First-principles data

r2SCAN gives Hf5CN4 (R-3m, #166) an average volume per atom of 11.7 Å^3/atom.
PBEsol predicts that TaNb10 (C2/m, #12) (at 15 GPa) has an average volume per atom of 16.3 Å^3/atom.
PET-OMAD-S+D3(BJ) (machine-learned potential) gives Mg2CdS2Te (Cmc2_1, #36) (+4.5% biaxial strain in the (001) plane) an average volume per atom of 26.2 Å^3/atom.
PBEsol predicts that MgZrF6 (P4/mmm) (+0.8% biaxial strain in the (001) plane) has an average volume per atom of 16.9 Å^3/atom.
HSE06 gives NpNi2Si2 (I4/mmm) (+1.5% biaxial strain in the (110) plane) an average volume per atom of 15.2 Å^3/atom.
LDA predicts that ZrMn6GaPb5 (P-6m2, #187) (remark: not the ground state) has an average volume per atom of 16.8 Å^3/atom.
PBEsol gives Rb2AgBiBr6 (Fm-3m, #225) (-2% uniaxial strain along [111]) an average volume per atom of 34.5 Å^3/atom.
HSE06 gives RhAgNiAl5 (P3m1, #156) (at 4 GPa) an average volume per atom of 14.7 Å^3/atom.
PET-OMAD-S (machine-learned potential) gives Al2Se3S2 (Cm, #8) an average volume per atom of 22.2 Å^3/atom.
EAM (force field) predicts that Pd3Pt2Ni3 (R3m) has an average volume per atom of 13.4 Å^3/atom.
AM05 gives LuNiSi2 (Cmcm, #63) an average volume per atom of 14.6 Å^3/atom.
HSE06 predicts that SrMg2P2O8 (P-3, #147) has an average volume per atom of 14.4 Å^3/atom.
MACE-MPA-0 (machine-learned potential) gives Ti3Ru2Fe (P4/mmm, #123) (at 3 GPa) an average volume per atom of 13.9 Å^3/atom.
MACE-MPA-0 (machine-learned potential) gives AgMnTiS4 (Imma, #74) (-3% biaxial strain in the (001) plane) an average volume per atom of 19.5 Å^3/atom.
SevenNet-l3i5 (machine-learned potential) predicts that CaIrIn2 (Cmcm) has an average volume per atom of 23.0 Å^3/atom.
PBEsol gives TaPtSi (Cmcm, #63) an average volume per atom of 15.1 Å^3/atom.